Calculated properties

According to r2SCAN, Ag₂Al₂SSe₃ (space group C2) has a shortest distance from S to its first shell of neighbours of 2.271 Å and a longest distance from S to its first shell of neighbours of 2.544 Å. According to r2SCAN, CaPt₃B (calcium platinum boride) (space group P4mm) has a resistivity from phonons at 300 K (in the basal plane) of 18.75 μΩ cm, a resistivity from phonons at 300 K (along c) of 19.04 μΩ cm, an electron-phonon coupling constant λ of 0.402 and an electrons' mean free path at 300 K of 9.273 nm. At the r2SCAN level, SrOs₂O₆ (strontium osmium oxide) (space group P3̄1m) ((0001) in-plane biaxial strain of +1.5%, no out-of-plane cell relaxation) shows a calculated band gap of 0.00 eV. According to GAM, In₂Ga₂As₃Sb (space group P3m1) (at 0.5 gigapascals) (remark: without LO-TO splitting) has a highest zone-center phonon of 232 cm⁻¹.